Computed values

Hf3P2N2 in R-3m, no. 166
functional: DFT (r2SCAN)
formation energy: -1.62 eV per atom

Zr5ZnSb2 in Cmcm, no. 63
functional: r²SCAN+rVV10
formation energy: -0.65 eV per atom

Cs2Ba4Sc20Hf2Ge6N17 in I4/mmm, no. 139
functional: DFT (r2SCAN)
formation energy: -1.61 eV per atom

tetragonal triiron boride in I-4, no. 82
functional: DFT (r2SCAN)
formation energy: -0.14 eV per atom